Task: estimate the r²SCAN+rVV10 result for Ta(NMe2)5 adsorbed on α-cristobalite SiO2(101) with 4.9 F per nm² (adsorbed as the whole molecule, 0.61 per square nanometre).
Answer: deformation energy of the substrate 0.01 eV, adsorbate distortion energy 0.03 eV, interaction term of the adsorption energy, with adsorbate and surface in their deformed geometries -0.72 eV and nonlocal dispersion contribution to the adsorption energy -0.53 eV